First-principles data

HgTl2O2 [No. 14]; r²SCAN+rVV10; enthalpy of formation: -0.61 eV atom⁻¹
NiCoMn2 [No. 123]; DFT (r2SCAN); quadrupole asymmetry parameter for nickel: 0.00; absolute value of the nuclear quadrupole coupling constant of nickel: 9.41 MHz; highest Ni NQR frequency: 4.70 MHz